First-principles data

ZnAu2Pt [Cmm2, #35]
functional: BEEF-vdW
D(E) averaged from about 0.4 eV below to about 0.4 eV above EF: 0.310 states/eV per atom